At the HSE06 level, a sheet of ordered BiSbSe0.5Te2.5 (remark: doubtful) shows an ionisation energy of 5.50 eV.